Computed values

With r2SCAN+rVV10, we obtain for the reaction O-H* + MoO2Cl2 → O-MoO2Cl* + HCl at a full inhibitor layer of hexamethyldisilazane (bound by SiMe3(NHSiMe3) + H* → SiC3H9* + SiC3H11N; 2.8 per nm²) on amorphous SiO2 with 4.1 OH/nm² (surface cell area 1.45 nm²) (remark: not checked against measurements; one patch of a glass that a learned potential made; the slab has a lower form) a transition-state energy (relative to the separated reactants) of 0.72 eV, an activation barrier (from the adsorbed state) of 1.14 eV, a reaction energy (from the separated reactants to the adsorbed products) of 0.10 eV and a reaction energy (from the separated reactants to the separated products) of 0.28 eV.

Calculations on the reaction Ru(chd)(CO)3 → Ru(chd)(CO)2* + CO* (Ru(chd)(CO)3 = tricarbonyl(1,3-cyclohexadiene)ruthenium) at a full inhibitor layer of trimethoxy(propyl)silane (bound by Si(nPr)(OMe)3 → SiC6H15O3* + ½ H2; 1.9 per nm²), less one molecule per cell, on clean Ru(0001) surface (surface cell area 1.57 nm²) with r2SCAN+rVV10 (remark: not checked against measurements; an unconfirmed saddle) yield a transition-state energy (relative to the separated reactants) of -4.15 eV and a shift of the transition-state energy by the inhibitor (inhibited less uninhibited surface, each at its best site) of -0.09 eV.

Calculations on the reaction N-H* + Ru(EtCp)2 → N-Ru(EtCp)* + EtCpH (Ru(EtCp)2 = bis(ethylcyclopentadienyl)ruthenium) at a full inhibitor layer of CF3COOH (bound by CF3COOH + NH2* → C2O2F3* + NH3; 3.4 per nm²), less one molecule per cell, on non-crystalline Si3N4 with 4.3 surface NH2 and 4.3 surface NH per square nanometer (surface cell area 1.16 nm²) with optB88-vdW//r2SCAN+rVV10 (remark: not checked against measurements; its edge-sharing tetrahedra may be unusually reactive; one patch of a glass that a learned potential made; the slab has a lower form) yield a transition-state energy (relative to the separated reactants) of 1.78 eV, an activation barrier (from the adsorbed state) of 2.91 eV, a shift of the transition-state energy by the inhibitor (inhibited less uninhibited surface, each at its best site) of 0.49 eV, a reaction energy (from the separated reactants to the adsorbed products) of 1.11 eV and a reaction energy (from the separated reactants to the separated products) of 2.13 eV.

Calculations on the reaction HfCp(NMe2)3 → C11H22HfN3* + H* (by C-H scission; HfCp(NMe2)3 = (cyclopentadienyl)tris(dimethylamido)hafnium) at a full inhibitor layer of diethyl sulfide (bound by Et2S → C4H9S* + ½ H2; 2.7 per nm²) on clean Cu(111) surface (surface cell area 1.48 nm²) with rev-vdW-DF2//r2SCAN+rVV10 (remark: not checked against measurements; an unconfirmed saddle) yield a transition-state energy (relative to the separated reactants) of 0.80 eV, an activation barrier (from the adsorbed state) of 1.45 eV and a shift of the transition-state energy by the inhibitor (inhibited less uninhibited surface, each at its best site) of 1.15 eV.

With rev-vdW-DF2//r2SCAN+rVV10, we obtain for the reaction O-H* + MoCl5 → O-MoCl4* + HCl at a full inhibitor layer of (dimethylamino)trimethylsilane (bound by SiMe3(NMe2) + H* → SiC3H9* + C2H7N; 3.0 per nm²) on hydroxylated monoclinic ZrO2(-111), with 4.5 bridging OH per nm² (1.33 nm² cell) (remark: not checked against measurements; from a constrained structure, not a true saddle) a transition-state energy (relative to the separated reactants) of 2.19 eV, an activation barrier (from the adsorbed state) of 2.56 eV and a shift of the transition-state energy by the inhibitor (inhibited less uninhibited surface, each at its best site) of 3.89 eV.

Calculations on the reaction O-H* + SiMe2(NMe2)2 → O-SiMe2(NMe2)* + HNMe2 (with further changes of bonds; SiMe2(NMe2)2 = bis(dimethylamino)dimethylsilane) on amorphous WO3 with 4.1 OH per nm² (a model of tungsten's native oxide) (1.46 nm² cell) with optB88-vdW//r2SCAN+rVV10 (remark: r2SCAN+rVV10 missed its lab check on barriers; a lower path may exist; one patch of a glass that a learned potential made; other bonds change too; the saddle may be that of another motion) yield a transition-state energy (relative to the separated reactants) of -1.44 eV and a largest barrier from a minimum on the path itself of 0.29 eV.

Calculations on the reaction Mo(PhEt)2 → Mo(PhEt)* + PhEt* (Mo(PhEt)2 = bis(ethylbenzene)molybdenum) at a full inhibitor layer of 3-hexyne (bound by hexyne → C6H9* + ½ H2; 2.8 per nm²), less one molecule per cell, on TiN(100) (clean surface) (surface cell area 1.78 nm²) with r2SCAN+rVV10 (remark: not checked against measurements; a structure isn't fully relaxed; from a constrained structure, not a true saddle; the inhibitors move aside, over an unknown barrier) yield a transition-state energy (relative to the separated reactants) of 0.74 eV and a shift of the transition-state energy by the inhibitor (inhibited less uninhibited surface, each at its best site) of 0.76 eV.

Calculations on the reaction [CH3S]* + Mo(CO)6 → [CH3S]Mo(CO)5* + CO at a full inhibitor layer of methanethiol (bound by MeSH + OH* → CH3S* + H2O; 4.5 per nm²), less one molecule per cell, on amorphous Al2O3 with 7.2 OH per nm² (1.11 nm² cell) with HSE06-D3(BJ)//r2SCAN+rVV10 (remark: not checked against measurements; an unconfirmed saddle; one patch of a glass that a learned potential made; the slab has a lower form) yield a transition-state energy (relative to the separated reactants) of 0.24 eV and an activation barrier (from the adsorbed state) of 1.08 eV.

Calculations on the reaction SiH3(NiPr2) → SiH2(NiPr2)* + H* (SiH3(NiPr2) = (diisopropylamino)silane) at a full inhibitor layer of aniline (bound by aniline → C6H6N* + ½ H2; 2.6 per nm²) on clean Mo(110) surface (surface cell area 1.54 nm²) with r2SCAN+rVV10 (remark: not checked against measurements) yield a transition-state energy (relative to the separated reactants) of 0.82 eV and an activation barrier (from the adsorbed state) of 1.42 eV.

With r2SCAN+rVV10, we obtain for the reaction Mo(NMe2)4 → C8H23MoN4* + H* (by C-H scission; Mo(NMe2)4 = tetrakis(dimethylamido)molybdenum) on bare W(110) (1.13 nm² cell) (remark: this method missed its lab check on barriers; other bonds change too) a transition-state energy (relative to the separated reactants) of -4.39 eV.

With r2SCAN on r2SCAN+rVV10 geometries, we obtain for the reaction Si-CH3 + H2S → Si-SH + CH4 of one molecule with one Si-CH3 bond in amorphous SiCN:H with a hydrogen content of 39 at.% (simulation cell Si36N22C28H54) (one site picked for a low-lying TS, d(Si–C) = 1.88 Å, attacked Si bound to 1 N + 3 C, leaving C to 3 H + 1 Si, ∠Si–C–X = 106°, 112°, 116°) (remark: barely checked against measurements; the glass is a bond-switching model; probably about 0.2 eV too low, to judge by coupled cluster on molecules) a transition-state energy (relative to the free gas and the empty glass) of 1.90 eV and an activation barrier (from the molecule's lowest state beside the bond) of 2.00 eV.

Calculations on the reaction O-H* + HfCp(NMe2)3 → O-Hf(C5H5)(NMe2)2* + HNMe2 (HfCp(NMe2)3 = (cyclopentadienyl)tris(dimethylamido)hafnium) at a full inhibitor layer of bis(dimethylamino)dimethylsilane (bound by SiMe2(NMe2)2 + H* → SiC4H12N* + C2H7N; 1.7 per nm²), less one molecule per cell, on amorphous HfO2 with 6.7 OH/nm² (surface cell area 1.19 nm²) with rev-vdW-DF2//r2SCAN+rVV10 (remark: not checked against measurements; from a constrained structure, not a true saddle; one patch of a glass that a learned potential made) yield a transition-state energy (relative to the separated reactants) of -0.65 eV, an activation barrier (from the adsorbed state) of 0.60 eV and a shift of the transition-state energy by the inhibitor (inhibited less uninhibited surface, each at its best site) of 0.75 eV.

With ωB97M-V//r2SCAN+rVV10, we obtain for the reaction O-H* + MoO2Cl2 → O-MoO2Cl* + HCl at a full inhibitor layer of acetylacetone (enol) (bound by Hacac + OH* → C5H7O2* + H2O; 2.0 per nm²), less one molecule per cell, on amorphous TiO2 with 4.1 OH/nm² (surface cell area 1.46 nm²) (remark: not checked against measurements; from a constrained structure, not a true saddle; one patch of a glass that a learned potential made) a transition-state energy (relative to the separated reactants) of -0.40 eV, an activation barrier (from the adsorbed state) of 0.68 eV and a shift of the transition-state energy by the inhibitor (inhibited less uninhibited surface, each at its best site) of 0.38 eV.

With r2SCAN+rVV10, we obtain for the reaction Si-N + NH3 → Si-NH2 + H-N of one molecule with one Si-N bond in silicon-rich hydrogenated amorphous silicon nitride (SiN:H) with 13% H (modelled as Si52N56H16) (at one 1.78 Å bond picked for a low transition state, with the attacked Si bonded to 3 N and 1 Si, and the leaving N to 3 Si at angles of 103° and 113° to the bond) (remark: barely checked against measurements; the glass is a bond-switching model; probably about 0.2 eV too low, to judge by coupled cluster on molecules) a transition-state energy (relative to the free gas and the empty glass) of 0.00 eV and an activation barrier (from the molecule's lowest state beside the bond) of 0.96 eV.

Calculations on the reaction [C4H10O3P]H* + Hf(NMe2)4 → [C4H10O3P]Hf(NMe2)3* + HNMe2 (Hf(NMe2)4 = tetrakis(dimethylamido)hafnium) at a full inhibitor layer of butylphosphonic acid (bound by BuPO3H2 → PC4H10O3* + H*; 3.8 per nm²) on bare (001) face of TiSi2 in the C54 structure (Strukturbericht notation) (surface cell area 1.57 nm²) with optB88-vdW//r2SCAN+rVV10 (remark: not checked against measurements; other bonds change too; the slab has a lower form; the top may be a constrained point on the way into the layer) yield a transition-state energy (relative to the separated reactants) of -0.83 eV.